Simulation summary

When the reaction Si(OH)(OtBu)3 → Si(OtBu)3* + OH* (Si(OH)(OtBu)3 = tris(tert-butoxy)(hydroxy)silane) on pristine Ru(0001) (in-plane cell area 1.01 nm²) is calculated with optB88-vdW//r²SCAN+rVV10 (remark: not checked against measurements), the reaction energy (from the separated reactants to the adsorbed products, with the surface annealed) is -1.70 eV.